Computed values

slab of Si(110) whose top-layer atoms are each capped with one H, etch step (*Si)(*SiH)2Si(OH) + H2O(g) + H2O(g) → (*Si)(*SiH)Si(OH)2 + *SiH2 + H2O(g) (H2O breaking the Si-Si chain bond, with a second H2O as the proton's relay), 1.25 nm² cell / r²SCAN+rVV10 / change in outward dipole moment per cell from the initial surface to the transition state 0.36 e Å / Δμ per cell along the outward normal (final minus initial surface, any gaseous product removed) 0.12 e Å
the reaction BBB* → B2* + B* on Rh(211) / harmonic transition-state theory on rev-vdW-DF2 (remark: this method missed its lab check on barriers; the saddle has no imaginary mode on a rigid slab) / 300 °C reverse rate constant per site at unit coverages, log10(k/s⁻¹) 8.3
Si-Si scission by HF(aq) (Si model cluster: SiH2(OH)-Si(OH)3), 3 further explicit waters, etchant at 1 mol/L, associative path / LC-ωPBE-D3(BJ)/SMD//B3LYP-D4 (remark: this method missed its lab check; in ωB97M-V/SMD it lies below a neighboring minimum, so is no barrier from that side) / free energy of the third transition state (3 hydrogen transfers) relative to the isolated reactants at 25 °C 87.6 kJ/mol
initially clean Ge(100)-p(2×2) with buckled dimers after adsorption of 9.4 N atoms per nm², 1.28 nm² cell / r²SCAN+rVV10 (remark: a rebuilt layer, which a real surface needn't reach; this method missed its lab check on level shifts) / E_vac(modified) − E_vac(unmodified), each relative to the potential deep in the slab -0.26 eV
amorphous In-Ga-Zn oxide (In:Ga:Zn = 2:1:3), O atom (neighbours Ga at 2.01 Å (which has 4 O), Ga at 2.01 Å (4 O), Zn at 2.06 Å (4 O), Zn at 2.14 Å (4 O); 2.21 Å from the defect) at an O vacancy (charge +2; the missing O was bonded to 1 In, 1 Ga and 2 Zn; nearest metals Zn at 2.1 Å, Zn at 2.2 Å, In at 2.4 Å, Ga at 2.5 Å and In at 3.0 Å) / DFT (r2SCAN) (remark: not checked against measurements; a learned potential made the glass; without the cell's charged background, about 0.2 eV higher per unit of positive charge; with the core hole its sign may differ) / initial-state contribution to the O 1s binding energy shift from the average over O atoms in the defect-free film 1.27 eV / initial-state ΔBE(O 1s) vs. the same atom without the defect 0.84 eV
gaseous MnOF2, name: difluorooxomanganese / r²SCAN-D4//ωB97X-D3(BJ) (remark: not checked against measurements; the double hybrid and the other functionals disagree) / vertical electron affinity 1.66 eV
amorphous-Al2O3/β-Ga2O3(-201) stack, added F atom (bonded to 2 Al at 1.83 to 1.85 Å with an angle of 131°; 0.9 Å into the amorphous Al2O3 from the interface) at an O vacancy with added F (charge +1; 0.9 Å into the amorphous Al2O3 from the interface) in a stack / PBEsol ΔSCF on HSE06 geometries (remark: atoms' shifts narrowly missed their lab check; one small model of the interface; the glass has partly ordered) / core-level F 1s binding energy (from the valence band maximum of β-Ga2O3, calibrated to one measured line) 685.81 eV
bare a-InGaZnO4, surface Zn atom (bonded to 3 O, and to F of the adsorbate; 1.7 Å below the adsorbate-free surface's top heavy atom) beside intact adsorbed SiF4, coverage 0.86 per nm² / PBEsol ΔSCF on r²SCAN+rVV10 geometries (remark: its lab check passed, but had no case like this; one small patch, and a learned potential made the glass) / XPS chemical shift of Zn 2p3/2 from the substrate component 0.79 eV
reaction Mo(N(CH3)2)4* → Mo(N(CH3)2)3* + N(CH3)2* on Mo(111) / rev-vdW-DF2 (remark: this method puts whole depositions too far uphill) / reaction energy at infinite separation of the adsorbed species -3.11 eV
gas-phase abstraction from TiF4 by atomic hydrogen to form TiF3 and HF / r²SCAN-D4//ωB97X-D3(BJ) (remark: the same calculation in ωB97M-V missed its lab check on activation energies) / ΔH‡ (298 K, doublet path, vs. separated reactants) 59.9 kJ/mol
gaseous In(NCO)3⁻, doublet, anion of: tris(isocyanato)indium / ωB97X-D3(BJ) / ZPE 1.044 eV
MoO2Cl2 adsorbed on bare AlN(10-10), coverage 1.08 per nm², intact / RPBE-D3//r²SCAN+rVV10 (remark: not checked against measurements; partly dissociated, with a bond stretched by over 18%; at best metastable, as a reacted form is lower in r2SCAN+rVV10) / adsorption energy E_ads (negative = exothermic) -4.23 eV
electron-impact ion-pair formation from gas-phase GeH(OH)2 yielding GeH(OH)⁺ and OH⁻ / B2GP-PLYP-D3(BJ)//ωB97X-D3(BJ) (remark: not checked against measurements) / thermochemical onset at 0 K 10.00 eV
Cl on Sb's site in free-standing monolayer antimonene (buckled honeycomb) / dielectric-dependent range-separated hybrid r²SCAN (remark: a charge is only barely stable) / preferred charge state when the Fermi level lies at the middle of the band gap 0.00 e / most positive stable charge state 1 e / minimum stable charge state -1 e
MFM capacitor of tetragonal (P4mm) BaTiO3 (001) with its TiC(001) top and bottom electrodes shorted, 16 cation planes thick, ending in TiO2 below and BaO above, rock-salt TiC strained to fit the film, abrupt single-domain model, polarized toward the top interface, planes counted from the interface that the polarization points away from / r²SCAN+rVV10 (remark: not checked against measurements; the electrode is strained by up to 8.2%) / layer-resolved out-of-plane cation–anion polar shift (cation layer 7) 0.12 Å / layer-resolved out-of-plane cation–anion polar shift (cation layer 8) 0.10 Å / layer-resolved out-of-plane cation–anion polar shift (cation layer 9) 0.12 Å / layer-resolved out-of-plane cation–anion polar shift (cation layer 10) 0.10 Å / layer-resolved out-of-plane cation–anion polar shift (cation layer 11) 0.12 Å / layer-resolved out-of-plane cation–anion polar shift (cation layer 12) 0.10 Å
a-SiO2 (4.1 OH/nm²), bis(ethylcyclopentadienyl)ruthenium adsorbed on a full inhibitor layer of butanoic acid (bound by nPrCOOH + OH* → C4H7O2* + H2O; 3.4 per nm²), less one molecule per cell,, 1.45 nm² cell / transition-state theory on ωB97M-V//r²SCAN+rVV10 (remark: not checked against measurements; one patch of a glass that a learned potential made; the slab has a lower form; with estimated vibrations) / Arrhenius activation energy of molecular desorption at 250 °C 0.80 eV / log10[k_des,mol (s⁻¹)] at 150 °C 8.7 / log10[k_des,mol (s⁻¹)] at 250 °C 10.5 / log10[k_des,mol (s⁻¹)] at 350 °C 11.8